Computed values

Formula	Space group	System	Theory	Remark	Work function [eV]	lab value
4H-silver	P6₃/mmc	(112̄0) face, 7.2 Å thick film	LDA	doubtful	4.60	Ag (Fm-3m): work function = 4.3 eV (bulk)
MgLaZnIn	F-43m	(110) surface, 12.8 Å film	r2SCAN	-	3.74	-
Hf₃ZrCo₂	Pmc2₁	(110) face, 7.6 Å thick film	HSE06	-	3.44	-
Sr₃PdSn₃Bi₂	-	slab cut parallel to the (101̄0) plane, thickness t ≈ 14 Å (ordered-cell indices), Eu substitution at the outermost Sr sites	HSE06	doubtful	3.24	-